Calculated properties

With LAK on r²SCAN geometries, we obtain for an In atom (bonded to 5 O at 2.10 to 2.30 Å) in a-InGaZnO4 (cooling rate 270 K/ps) (defect-free, quenched sample 5) (remark: such values missed their lab check, which had only other elements; a learned potential made the glass) an indium-115 quadrupolar coupling C_Q of 198 MHz.